Cu4Si3 (R-3m); DFT-r2SCAN; density 5.57 g/cm³; energy above competing phases 68 meV/atom; cohesive energy 4.22 eV/atom; states at Fermi level 0.17 per eV per atom
monoclinic B1 Ga1 N2 (P2_1, No. 4); DFT-r2SCAN; density 4.56 g/cm³; energy above competing phases 44 meV/atom
tetragonal HfFeCu2 intermetallic (P-4m2, No. 115); DFT-r2SCAN; density 10.88 g/cm³; energy above competing phases 35 meV/atom; cohesive energy 4.86 eV/atom; states at Fermi level 0.49 per eV per atom
monoclinic cesium cadmium sulfide Cs2Cd3S6 (C2/c, No. 15); r2SCAN+rVV10; density 4.26 g/cm³; energy above competing phases 98 meV/atom; cohesive energy 2.98 eV/atom
orthorhombic Bi2Se3 (Pnma, No. 62); r2SCAN+rVV10; density 7.65 g/cm³; energy above competing phases 11 meV/atom; cohesive energy 3.07 eV/atom; vs experimental value: Bi2Se3 (R-3m): density = 7.51 g/cm³ (298 K), cohesive energy = 2.62 eV per atom (heats of formation)
orthorhombic copper vanadium oxide Cu4VO4 (Pban, No. 50); r2SCAN+U; density 6.29 g/cm³; energy above competing phases 87 meV/atom
Ru3Te5 (Cmc21); r2SCAN+rVV10; density 8.81 g/cm³; energy above competing phases 84 meV/atom; cohesive energy 4.38 eV/atom; states at Fermi level 0.29 per eV per atom
tetragonal FeCo intermetallic (P4/mmm, No. 123); OFR2; density 8.65 g/cm³; states at Fermi level 0.88 per eV per atom; vs experimental value: FeCo (wairauite, Pm-3m): density = 8.2 g/cm³
CdGaBiSe (P3m1); r2SCAN+D4; density 6.50 g/cm³; energy above competing phases 25 meV/atom; states at Fermi level 0.01 per eV per atom
orthorhombic N2 O7 V1 (Pbca, No. 61), without spin polarization; r2SCAN+U+rVV10; density 2.34 g/cm³
triclinic aluminum hafnium oxide AlHf2O3 (P1, No. 1); DFT-r2SCAN; density 9.19 g/cm³; energy above competing phases 114 meV/atom; cohesive energy 7.00 eV/atom; states at Fermi level 0.12 per eV per atom
B2 VRu (Pm-3m); DFT-r2SCAN; density 9.38 g/cm³; energy above competing phases 16 meV/atom; cohesive energy 5.80 eV/atom; states at Fermi level 0.97 per eV per atom
alpha-AlF3; DFT-r2SCAN; density 3.24 g/cm³; cohesive energy 5.43 eV/atom; vs experimental value: density = 3.1 g/cm³ (trigonal), cohesive energy = 5.3571 eV per atom (298 K, standard enthalpy of atomisation)
cubic cobalt rhodium telluride CoRh2Te4 (Fd-3m, No. 227); DFT-r2SCAN; density 7.73 g/cm³; energy above competing phases 70 meV/atom; cohesive energy 3.85 eV/atom
monoclinic nickel rhodium oxide Ni2Rh2O5 (C2/m, No. 12); r2SCAN+U; density 7.17 g/cm³; energy above competing phases 77 meV/atom; states at Fermi level 0.20 per eV per atom
monoclinic gallium niobium tungsten sulfide GaNbWS5 (Pm, No. 6); r2SCAN+rVV10; density 5.71 g/cm³; energy above competing phases 77 meV/atom; cohesive energy 5.15 eV/atom
hexagonal Mo3 N4 P1 (P-6m2, No. 187); r2SCAN+rVV10; density 7.01 g/cm³; energy above competing phases 68 meV/atom; cohesive energy 5.66 eV/atom; states at Fermi level 0.33 per eV per atom
rhombohedral lithium scandium oxide LiScO2 (R-3m, No. 166); DFT-r2SCAN; density 3.44 g/cm³; energy above competing phases 44 meV/atom; cohesive energy 6.03 eV/atom
hexagonal Co4NiRh intermetallic (P-6, No. 174); DFT-r2SCAN; density 9.75 g/cm³; energy above competing phases 20 meV/atom; cohesive energy 4.84 eV/atom; states at Fermi level 0.77 per eV per atom
orthorhombic Fe3CoAl4 intermetallic (Cmmm, No. 65); DFT-r2SCAN; density 5.67 g/cm³; energy above competing phases 41 meV/atom; cohesive energy 4.41 eV/atom; states at Fermi level 0.21 per eV per atom
Y2Cu4As5 (I4/mmm), no spin; r2SCAN+rVV10; density 6.94 g/cm³; cohesive energy 4.36 eV/atom; states at Fermi level 0.247 per eV per atom
trigonal FeRh11Bi36 intermetallic (P-3, No. 147); r2SCAN+rVV10; density 10.74 g/cm³; energy above competing phases 25 meV/atom; cohesive energy 3.48 eV/atom; states at Fermi level 0.06 per eV per atom
monoclinic copper iron aluminum oxide Cu2FeAlO5 (P2/c, No. 13); r2SCAN+U; density 5.44 g/cm³; energy above competing phases 45 meV/atom
hexagonal Mn3Al10 intermetallic (P6_3/mmc, No. 194); DFT-r2SCAN; density 3.75 g/cm³; cohesive energy 3.72 eV/atom; states at Fermi level 0.333 per eV per atom; vs experimental value: density = 3.708 g/cm³ (X-ray)
Sr6Ni3O11 (Immm); DFT-r2SCAN; density 5.49 g/cm³; energy above competing phases 15 meV/atom; cohesive energy 5.08 eV/atom; states at Fermi level 0.16 per eV per atom
tetragonal Zr2Zn2Sn intermetallic (P4/mbm, No. 127); DFT-r2SCAN; density 7.53 g/cm³; energy above competing phases 95 meV/atom; cohesive energy 3.91 eV/atom; states at Fermi level 0.62 per eV per atom
chalcopyrite InGaAs2; r2SCAN+rVV10; density 5.52 g/cm³; energy above competing phases 8 meV/atom; cohesive energy 3.34 eV/atom
rhombohedral LaAlO3 (R-3c, No. 167); DFT-r2SCAN; density 6.51 g/cm³; energy above competing phases -70 meV/atom; cohesive energy 6.83 eV/atom; vs experimental value: density = 6.51 g/cm³ (rhombohedral perovskite)
CrSiTeO7 (P21); r2SCAN+rVV10; density 4.44 g/cm³; energy above competing phases 105 meV/atom; cohesive energy 5.00 eV/atom
monoclinic ruthenium silver phosphide Ru2AgP3 (Pm, No. 6); r2SCAN+rVV10; density 7.56 g/cm³; energy above competing phases 85 meV/atom; cohesive energy 5.01 eV/atom; states at Fermi level 0.15 per eV per atom
monoclinic Sb1 Sc2 Te3 (Cm, No. 8); r2SCAN+rVV10; density 5.50 g/cm³; energy above competing phases 22 meV/atom; states at Fermi level 0.16 per eV per atom
tetragonal Cr6Ru intermetallic (I4/mmm, No. 139); DFT-r2SCAN; density 7.57 g/cm³; energy above competing phases 70 meV/atom; cohesive energy 3.82 eV/atom; states at Fermi level 0.51 per eV per atom